Simulation summary

When Rh₁₂Sc₂P₇ (P-6) is calculated with DFT-r2SCAN, the product of resistivity and electron mean free path along the least favourable axis is 37.5 ×10⁻¹⁶ Ω m².
When Sr2GeSe2S2 (Ama2) is calculated with r2SCAN+rVV10, the mean energy of the filled sulfur 3p states measured from the valence band edge is -1.85 eV.
We ran DFT-r2SCAN on InCu₂Pr (Fm-3m) and found that its Pr 5d PDOS per atom integrated over occupied states is 2.7, its occupied Pr 5d band centre relative to E_F is -2.15 eV, its Cu 3d PDOS per atom integrated over occupied states is 9.7, its occupied Cu 3d band centre relative to E_F is -2.76 eV, its In 5s PDOS per atom integrated over occupied states is 1.2 and its occupied In 5s band centre relative to E_F is -5.72 eV.
We ran DFT-r2SCAN on Sn₂CuPt₄Ba (R-3m) and found that its compression modulus is 98 GPa.
We ran r2SCAN + spin-orbit coupling on SnPO4 (C2/m) and found that its bandgap (r2SCAN, SOC included) is 3.71 eV.
When CuAcRaTe₃ (Cmcm) is calculated with r2SCAN+rVV10, the Cu 3d PDOS per atom integrated over occupied states is 9.8, the mean energy of the filled copper 3d states measured from the valence band edge is -1.61 eV, the Ac 6d PDOS per atom integrated over occupied states is 2.0, the Ac 5f PDOS per atom integrated over occupied states is 0.5, the mean energy of the filled actinium 5f states measured from the valence band edge is -2.45 eV and the Te 5s PDOS per atom integrated over occupied states is 1.7.
When Al₆CoGe₂ (P-62m) is calculated with DFT-r2SCAN, the Co–Al nearest-neighbor distance is 2.42 angstrom and the Al–Ge nearest-neighbor distance is 2.57 angstrom.
We ran DFT-r2SCAN on InNi₂Sr₂ (Cmmm) and found that its imaginary dielectric function ε_2 (interband only) at 3 eV is 7.5 and its imaginary dielectric function ε_2 (interband only) at 5 eV is 3.6.